Calculated properties

With PBE, we obtain for InAl2N3 (P3m1) a ρ of 4.723 g/cm³, a mean nearest-neighbor separation of 1.934 Å, an a-axis lattice constant of 3.254 Å, a unit-cell edge length c of 8.082 Å and an average N-site bond length (4 nearest neighbors) of 2.006 Å. With PBE, we obtain for TeCr3O8 (Pm) a ρ of 4.889 g/cm³, a mean nearest-neighbor separation of 1.917 Å, an a-axis lattice constant of 4.767 Å, a unit-cell parameter b of 3.047 Å, a unit-cell edge length c of 9.630 Å and a lattice parameter β (conventional cell) of 91.99 degrees. With PBE+D3(BJ), we obtain for Sn4Se5S3 (Cm) (Cm ordered phase, 50% dissimilar pairs) a ρ of 5.491 g/cm³, a mean nearest-neighbor separation of 2.646 Å, an a-axis lattice constant of 13.05 Å, a unit-cell parameter b of 7.542 Å, a unit-cell edge length c of 5.935 Å and a lattice parameter β (conventional cell) of 90.23 degrees. With PBEsol, we obtain for tungsten trisulphide (WS3) (Imma) a ρ of 6.180 g/cm³, a mean nearest-neighbor separation of 2.295 Å, an a-axis lattice constant of 6.711 Å, a unit-cell parameter b of 8.148 Å, a unit-cell edge length c of 5.504 Å and an average S-site bond length (2 nearest neighbors) of 2.314 Å. With PBE, we obtain for Ba2ZrFeO6 (Fm-3m) a ρ of 6.483 g/cm³, a shortest Zr nearest-neighbour distance of 2.110 Å and a d_max from Zr to its first coordination shell of 2.110 Å. With PBEsol, we obtain for Pb2ZrHfO6 (P4mm) a ρ of 9.115 g/cm³, a mean nearest-neighbor separation of 2.134 Å, an a-axis lattice constant of 4.107 Å, a unit-cell edge length c of 8.425 Å and an average Hf-site bond length (6 nearest neighbors) of 2.077 Å. Calculations on InGaTe2 (P-6m2) with PBE+D3(BJ) yield a ρ of 5.629 g/cm³, a mean nearest-neighbor separation of 2.691 Å, an a-axis lattice constant of 4.184 Å, a unit-cell edge length c of 17.11 Å and an average Te-site bond length (3 nearest neighbors) of 2.772 Å. Calculations on FeCuPdNi (Pmm2) with PBE yield a ρ of 9.289 g/cm³, a mean nearest-neighbor separation of 2.559 Å, an a-axis lattice constant of 3.765 Å, a unit-cell parameter b of 3.819 Å, a unit-cell edge length c of 10.61 Å and an average Cu-site bond length (12 nearest neighbors) of 2.600 Å.